Calculated properties

| compound | space group | theory | computed band gap E<sub>g</sub> [eV] |
|---|---|---|---|
| Y3In3TiTe8 | R-3m | hybrid DFT (HSE06) | 0.00 |